| crystal | symmetry | case | theory | remark | result |
|---|---|---|---|---|---|
| reaction Al(N(CH3)3)* → Al* + N(CH3)3* on Al/Cu-terminated θ-CuAl2(101) | - | - | r2SCAN+rVV10//rev-vdW-DF2 | this method puts whole depositions too far uphill | reaction energy for separately adsorbed reactants and products 0.08 eV |
| SiO2/GaN (polar faces) | - | O atom (bonded to 3 Si at 1.76 to 1.79 Å; 2.4 Å from the defect's centre; 1.3 Å into the amorphous SiO2 from the interface at the N face (000-1) of GaN) at an O vacancy (charge +2; 2.7 Å into the amorphous SiO2 from the interface at the N face (000-1) of GaN) in a stack | PBEsol ΔSCF on HSE06 geometries | atoms' shifts narrowly missed their lab check; one small model of the interface | ΔBE(O 1s) vs. the interior mean of defect-free amorphous SiO2 2.38 eV; initial-state part of ΔEB(O 1s) w.r.t. the mean EB of interior sites in amorphous SiO2 with the defect absent 3.28 eV; final-state relaxation component of the oxygen 1s photoemission shift from the average line inside the amorphous SiO2 before the defect is introduced -0.90 eV |
| gaseous RhH(hfac)(OH)(CO)2 | - | hfac: hexafluoroacetylacetonate | ωB97X-D3(BJ) | - | magnitude of the dipole moment 4.12 D |
| gas-phase ion-pair formation e⁻ + Zr(OMe)4(SMe2) → Zr(OMe)3(SMe2)⁺ + OCH3⁻ + e⁻ | - | - | r2SCAN-D4//ωB97X-D3(BJ) | not checked against measurements | minimum energy thermochemically required for the reaction at 0 K 7.55 eV |
| cubic diamond (C) | - | substitutional lanthanum impurity, neutral, 1 unpaired electron, 1e20 defects/cm³ | HSE06 (partly with r2SCAN force constants) + T-matrix and Boltzmann transport | the same calculation in r2SCAN missed its lab check; leaves out scattering by the defect's spin or reorientation; rough, as its electronic state depends on the k-points; the force constants are rough | avg. phonon-defect scattering rate (ΔIFC only, f = 4 THz) 0.84 ns⁻¹; avg. phonon-defect scattering rate (ΔIFC only, f = 6 THz) 4.9 ns⁻¹; avg. phonon-defect scattering rate (ΔIFC only, f = 8 THz) 21 ns⁻¹; avg. phonon-defect scattering rate (ΔIFC only, f = 12 THz) 290 ns⁻¹; avg. phonon-defect scattering rate (ΔIFC only, f = 16 THz) 200 ns⁻¹; avg. phonon-defect scattering rate (ΔIFC only, f = 24 THz) 150 ns⁻¹ |
| amorphous In-Ga oxide (In:Ga = 1:2) | - | O atom (bonded to 1 In and 2 Ga; 2.52 Å from the defect) at interstitial H (charge -1; as a hydroxyl; nearest metals Ga at 2.4 Å, Ga at 2.5 Å, Ga at 2.7 Å, Ga at 2.8 Å and In at 3.2 Å) | LAK on r2SCAN geometries | such values missed their lab check; a learned potential made the glass; it may ionize in a larger cell; metals trap two of the electrons, and in HSE06 such forms are almost never as stable as charge +1 | ¹⁷O quadrupolar coupling constant C_Q 5.18 MHz |
| a shorted capacitor of polar (Pca21) Hf0.5Zr0.5O2 (001) between Si-ended CoSi2(001) electrodes | - | 8 cation planes thick, ordered alloy, fluorite-type CoSi2 strained to fit the film, abrupt single-domain model, polarization counted from cubic fluorite, with 1 O added for each outermost cation at its top interface, polarized toward the top interface, at the interface that the polarization points away from | r2SCAN+rVV10 | not checked against measurements; the electrode is strained by up to 5.1%; an electrode reconstructed | density of atomic contacts across the interface between film-side O and electrode-side Si 7.6 per nm²; closest O(film)···Si(electrode) contact 1.68 Å; mean contact distance d(O_film–Si_electrode) 1.68 Å; density of atomic contacts across the interface between film-side Zr and electrode-side Si 11.4 per nm²; closest Zr(film)···Si(electrode) contact 3.14 Å; mean contact distance d(Zr_film–Si_electrode) 3.31 Å |
| interstitial-type B defect in an electrode/dielectric/electrode stack of Ru(0001) and amorphous Al2O3 | - | 1.5 Å from the electrode's outer plane at interface 1, 10.5×10¹³ per cm² | LAK | one site in one model | electron transfer to the electrode from the defect (QTAIM/Bader), number of electrons 0.87; Bader charge of the B atom 1.48 e |
| indium zinc oxide (amorphous, 1 In per 1 Zn) | - | O atom (bonded to 2 In and 2 Zn; 2.71 Å from the defect) at an O vacancy with one H 3.6 Å away (charge -1; as H on metal; the missing O was bonded to 1 In and 3 Zn; the metals nearest to the vacant site are In at 2.0 Å, Zn at 2.1 Å, In at 2.4 Å, In at 2.6 Å and Zn at 3.1 Å) | HSE06 on r2SCAN geometries | such values missed their lab check; a learned potential made the glass; it may ionize in a larger cell; metals trap two of the electrons, and in HSE06 such forms are almost never as stable as charge +1 | ¹⁷O quadrupolar coupling constant C_Q 3.95 MHz |
| amorphous HfO2 initially with 6.7 OH per nm², after 5.0 per nm² of the OH were replaced with F | - | recoil ejection of HfF from the surface, kick along the outward normal to the group HfF as a whole with ligands that it shared with its neighbours, which has 5 Hf-O and 1 F-Hf bonds to the surface and whose Hf lies 4.36 Å below the highest atom, 1.19 nm² cell at 0 K, one trajectory after a recoil of 26.71 eV, the departing fragment being the kicked atoms with any ligands that hung on them, less any that have broken away | r2SCAN molecular dynamics | may be off, as the trajectory didn't conserve energy well; a learned potential made the glass | normal-component kinetic energy of the leaving fragment at 94.3 fs 7.65 eV; normal-component kinetic energy of the leaving fragment at 112.3 fs 5.91 eV; normal-component kinetic energy of the leaving fragment at 136.3 fs 5.23 eV; normal-component kinetic energy of the leaving fragment at 157.3 fs 4.80 eV; normal-component kinetic energy of the leaving fragment at 181.3 fs 3.81 eV; normal-component kinetic energy of the leaving fragment at 211.3 fs 3.12 eV |
| hexagonal La2O3 | - | platinum at the lanthanum position, with the pure elements as reservoirs | rev-vdW-DF2 with HSE06 band edges | not checked against measurements | midgap formation energy 7.74 eV; equilibrium charge state for a mid-gap Fermi level -1 e |
| ZnInGaO4 | R3m | Hf on Zn's site, ordered model, charge +2, no free-carrier scattering, 1e20 defects/cm³ | HSE06 (partly with r2SCAN force constants) + T-matrix and Boltzmann transport | the same calculation in r2SCAN missed its lab check on dopants that give free carriers; the defect's scattering is probably a little low; the real, disordered material conducts heat much less well | avg. phonon-defect scattering rate (ΔIFC only, f = 0.5 THz) 0.0074 ns⁻¹; avg. phonon-defect scattering rate (ΔIFC only, f = 2 THz) 6.5 ns⁻¹ |
| HfN | Fm-3m | - | PBEsol on rescaled r2SCAN geometries | not checked against measurements | bulk ballistic conductance per unit area along [1-21] at room temperature 1.17 ×10¹⁵ S/m² |
| atomic N adsorbed on GaAs(100)-(2×2), ending in As-S pairs | - | coverage 0.78 per nm² | r2SCAN+rVV10 | - | surface distortion energy 1.81 eV; ΔE_int of the deformed adsorbate and slab -5.66 eV; non-local dispersion part of the adsorption energy -0.08 eV; ΔZPE of adsorption 0.09 eV; maximum harmonic frequency of the adsorbate 727 cm^-1 |
| α-cristobalite SiO2(101) surface with 4.9 Cl atoms per nm² | - | O atom (in O3; bonded to O, and to Cl of the surface) of reacted O3 (turned into ClO3 (with Cl from the slab, on Si)), coverage 0.61 per nm² | r2SCAN ΔSCF on r2SCAN+rVV10 geometries | not checked against measurements; other products may be lower; less sure, as electrons probably drifted into a level that the hole pulls down | ΔBE(O 1s) vs. O bonded to O in O3(g) -0.48 eV; O 1s final-state shift with respect to O bound to O in gas-phase O3 -2.16 eV |
| CuGaP2Se6 monolayer isostructural with monolayer CuInP2S6 | - | in a form with no polar shift, on its own relaxed lattice | DFT-LDA | not checked against measurements | energy difference ΔE vs. the polar structure -14.33 meV per 10-atom cell |
| zinc-blende ZnS(110) slab bearing two intact H2S, one SH and one H for every three surface Zn atoms | - | band of the rock of CH3 bonded to Si (mixed with the antisymmetric Si-C stretch of CH3 bonded to Si; the 2nd highest in wavenumber of 3 such; 2 modes per cell) at the reacting site after the step S-H* + SiMe3(NMe2) → S-SiMe3* + HNMe2, 1.2 nm² cell | r2SCAN+rVV10 | the product may have lower forms | portion of the band attributable to the stated motion 54 % |
| 4H-SiC | P6_3mc | palladium at the silicon position, 4H polytype, charge -2, spin 1, on the hexagonal site of Si, about C3v symmetry, nucleus: Si with 4 C at 1.81 to 1.91 Å, 3.1 Å from the atom with the most spin, mean of 3 alike | DD-PBE0 on HSE06 geometries | the ground state is unsure; the isotropic part lacks core polarization | isotropic ²⁹Si hyperfine parameter A_iso 5.59 MHz; ²⁹Si anisotropic hyperfine parameter b (with A∥ = a + 2b) -0.37 MHz |
| O vacancy near the interface of orthorhombic Hf0.5Zr0.5O2(100) on amorphous Al2O3 | - | 2.9 Å into the amorphous Al2O3 from interface 2, at a site bonded to 3 Al | HSE | one site in one model; a metastable level; this method missed its lab check; includes rebonding | Franck–Condon level for the 0 → +1 charge change, measured up from the VBM of orthorhombic Hf0.5Zr0.5O2 2.43 eV; E(q = +1, geometry of q = 0) − E(q = +1, relaxed geometry) 1.47 eV; 1D configuration coordinate offset ΔQ, charge states +1/0 11.4 amu^½ Å |
| amorphous oxide with a metal composition of In:Ga:Zn = 1:3:6 | - | Ga atom (neighbours O at 1.79, 1.90, 1.91 and 1.94 Å; nearest metal Ga at 2.81 Å; 2.4 Å from the defect) at an O vacancy (charge +2; the missing O was bonded to 1 Ga and 2 Zn; nearest metals Zn at 1.8 Å, Ga at 2.4 Å, Zn at 2.5 Å, Zn at 2.7 Å and Ga at 2.8 Å) | r²SCAN | not checked against measurements; a learned potential made the glass; includes a lasting rearrangement of the glass; without the cell's charged background, about 0.2 eV higher per unit of positive charge; with the core hole its sign may differ | ΔEB(Ga 1s, initial state) with respect to the pristine-film Ga average 0.69 eV; initial-state Ga 1s core-level binding energy shift relative to the same atom in the defect-free structure 0.84 eV |
| monoclinic ZrO2 | - | palladium at the zirconium position, net spin 2 μB at charge +2 and 1 μB at charge +1, in a metastable form at charge +1 | r²SCAN | the same atoms are lower as another defect; one charge would lose its carrier to a band; such values missed their lab check | ħΩ (charge +2, +2/+1 configuration coordinate) 27 meV; ΔE_rel at q = +1, initial geometry q = +2 0.62 eV; HR factor, q = +1, starting at the q = +2 geometry 14; ħΩ (charge +1, +2/+1 configuration coordinate) 32 meV; PL band width W(0 K) for electron capture by the +2 state 0.41 eV |
| In+Y co-substituted rocksalt AlN (cation-site fractions: 16.7% In, 16.7% Y) | - | stress-free, one quasi-random Al32In8Y8N48 cell | DFT-LDA | not checked against measurements | lattice parameter a 4.308 Å |
| amorphous oxide with a metal composition of In:Ga:Zn = 10:1:1 | - | O atom (of those within 4 Å) whose 1s level changes most at an O vacancy holding one H (charge +1) | LAK ΔSCF on r2SCAN geometries | not checked against measurements; a learned potential made the glass; some sites aren't minima in HSE06 | 1σ scatter in ΔEB(O 1s) over 21 sites 0.35 eV |
| bare β-Ga2O3(010) | - | C atom (in C4H10Ga; bonded to 3 H and C; 3.0 Å above the adsorbate-free surface's top heavy atom) of reacted GaEt3 (split into C4H10Ga (on O) and C2H5 (on Ga)), coverage 0.73 per nm² | r2SCAN ΔSCF on r2SCAN+rVV10 geometries | not checked against measurements; the surface is metastable, as it has a lower form; other products may be lower | C 1s binding energy shift relative to C bonded to 3 H and C in gas-phase GaEt3 0.42 eV; initial-state part of the C 1s shift (relative to C bonded to 3 H and C in gaseous GaEt3) 1.35 eV; ΔBE_fs of C 1s referenced to C bonded to 3 H and C in gaseous GaEt3 -0.93 eV |